formula	space group	system	functional	result	measured
Sr8Be2GeSi5B4O28	#1	-	HSE	calculated smallest valence-to-conduction band separation at the same k-point 6.62 eV	-
CrBO3	#167	temperature: 300	Boltzmann equation in PET-OMat, on a structure that the potential relaxed and DFT didn't	relative weight of the Wigner coherence term in κ_lat at 300 K (BTE with an ML interatomic potential) 0.90 %; MLIP-BTE ratio of four-phonon to total scattering for heat-conducting modes at T = 300 K 3.5 %; phonon MFP at 50% of cumulative κL at 300 K from the Boltzmann transport equation with an MLIP 81.0 nm; aa component of the lattice thermal conductivity tensor at 300 K (phonon Boltzmann equation, ML interatomic potential) 49.57 W/m-K; lattice thermal conductivity along the b axis at 300 K from the Boltzmann transport equation with a machine-learning potential 49.57 W/m-K; MLIP-based BTE lattice thermal conductivity along c at 300 K 48.39 W/m-K	-
Hf2Ti3RhSb3	#193	-	GGA-PBEsol	volume per atom 18.5 A^3/atom	-
Lu2O3	#167	gap: HSE06, wavelength: 1030, thickness: 500	an independent-particle absorption spectrum (r2SCAN, shifted to HSE06's gap)	calculated absorption onset offset E_onset − Eg 0.06 eV; index of refraction at 1030 nm 1.96; birefringence at 1030 nm 0.045	Lu2O3 (Ia-3): refractive index 1.93 (ceramic, at 532 nm)
HgCdI4	#82	-	r²SCAN	net spin moment 0.00 μB/atom	-
La2TiNbO3N3	#4	-	HSE	ΔEf -2.40 eV per atom	-
Ba2Sn4Te5Se	#164	-	r2SCAN+rVV10	ΔEf -0.90 eV per atom	-
Mg4VO5	#166	temperature: 300	Boltzmann equation in the hybrid HSE06	HSE06-BTE average phonon linewidth normalized by frequency at 300 K 0.72 %; proportion of lattice thermal conductivity due to interband phonon tunnelling at 300 K (Boltzmann transport, HSE06) 1.91 %	-
bixbyite-type Zr2ON2	#73	-	r²SCAN	net spin moment 0.00 μB/atom	-
KZnAl2P3	#40	-	r²SCAN	ΔEf -0.61 eV per atom	-
PtCu3Be4(1 0 2) surface	#139	-	r²SCAN	surface energy γ 1.98 J/m²	-
AgAlSnSe4	#82	-	TASK	calculated band gap 2.14 eV	AgAlSnSe4 (tetragonal): band gap 1.85 eV
Sm7Mo7O30	#2	-	r2SCAN+U	ρ 6.71 g/cm3; signed distance to the hull of all other phases (positive above) 33 meV/atom	-
RuBeGe	#107	-	r²SCAN	ρ 8.45 g/cm3; signed distance to the hull of all other phases (positive above) 34 meV/atom; atomisation energy per atom 4.98 eV per atom	-
Zn4Si10O23F2	#1	-	r²SCAN	incompressibility 39 GPa	-
HfMnNi4Ga2	R-3m	(11-20) surface	r²SCAN	workfunction 4.37 eV	-
MgCdS2	R3m	-	HSE06+D3	calculated band gap 3.07 eV	-
GaSi2P	#160	-	an optimally tuned hybrid with spin-orbit coupling	calculated band gap 1.50 eV	-
BiCuSe2	Pnma	-	HSE06+D3	calculated smallest valence-to-conduction band separation at the same k-point 1.35 eV; ρ 7.56 g/cm3; signed distance to the hull of all other phases (positive above) 18 meV/atom	-
GaAl2As3	Imm2	-	r²SCAN	volume per atom 22.9 A^3/atom	-
Be2SeS	#122	temperature: 300	Boltzmann equation in r2SCAN	r²SCAN-calculated mean κph at 300 K 55.2 W/m-K; minimum over directions of the lattice thermal conductivity κl at 300 K from r2SCAN Boltzmann transport 52.37 W/m-K; ratio of maximum to minimum directional lattice thermal conductivity at 300 K from the Boltzmann transport equation with the r2SCAN functional 1.16; average phonon broadening relative to mode frequency at 300 K from the BTE with the r2SCAN functional 0.30 %; relative coherence contribution to the lattice thermal conductivity at 300 K (BTE, r2SCAN) 0.31 %	-
MnCo3(1 0 2) surface	#123	-	r²SCAN	surface energy γ 2.40 J/m²	-
Pt2GeTe(0 0 1) surface	#26	-	r2SCAN+rVV10	surface energy γ 0.63 J/m²	-
ThIrSb	#216	-	r²SCAN	ρ 11.86 g/cm3; signed distance to the hull of all other phases (positive above) -49 meV/atom; atomisation energy per atom 6.26 eV per atom	-